Computed values

## Al4YSr [F-43m, No. 216]
r2SCAN results
D(E) averaged from about 0.4 eV below to about 0.4 eV above E_F: 0.487 states/eV per atom

## CoPd4Ni3 [P3m1], (11-20) surface, 5.3 Å film
HSE06 results
work function Φ: 4.61 eV